Computed values

Compound; System; Functional; Remark; Electric quadrupole coupling constant C_Q of the O-17 nucleus [MHz]; Electric field gradient asymmetry parameter
InGaZnO₄ quenched into the amorphous state at 3 K ps⁻¹; O atom (bonded to 2 In and 1 Ga at 1.86 to 2.22 Å), non-defective cell, melt-quench realization 4; r²SCAN; "such values missed their lab check; a learned potential made the glass"; 5.46; 0.33